First-principles data

Q: What does PBEsol give for Ca incorporated on the Cu sublattice in Cu2ZnI4 (I-42m) (1/10 substitution) (remark: doubtful)?
A: The energy of substitution is -1.32 eV.

Q: What does PBEsol give for N incorporated on the C sublattice (next to 3 Ta and 3 V) in TaVCrC2 (R3m) (1/14 substitution)?
A: The energy of substitution is -1.04 eV.

Q: What does HSE06+D3(BJ) give for a sheet of ThOHCl (R-3m) (2-layer-thick film) (remark: doubtful)?
A: The me* is 3.61 m₀.

Task: estimate the HSE06 result for the (001) NbWB surface (Cmcm) (film thickness 6.3 Å).
Answer: theoretical band gap 0.00 eV

Q: What does r2SCAN give for a neutral vacant Hf site in HfV2Ga4 (I4/mmm) (supercell of 28 atoms)?
A: The average outward displacement of the defect's nearest neighbors is -0.357 angstrom and the max. displacement of host atoms is 0.357 angstrom.

Q: What does PBEsol+DMFT give for Cl incorporated on the S sublattice in AgCu2GaS4 (I-42m) (1/16 substitution)?
A: The highest long-lived on-site d-electron moment in the paramagnetic (PM) phase is 0.030 μ_B and the largest unscreened (instantaneous) d-shell local moment is 0.458 μ_B.

Q: What does HSE06 give for In incorporated on the Cu sublattice in L12 PdCu3 (1/24 substitution) (remark: doubtful: it includes the strain energy of another functional's geometry)?
A: The energy of substitution is -0.92 eV.

Q: What does SevenNet-0 (machine-learned potential) give for Zr4NiZn3 (P4/mmm)?
A: The ΔHf is -0.28 eV atom⁻¹.